Simulation summary

formula, symmetry, theory, minimum optical phonon frequency ω_min at the Γ point (imaginary modes negative) [cm^-1]
GaHg₂NaTe₄, I4̄2m, DFT-r2SCAN, 16.32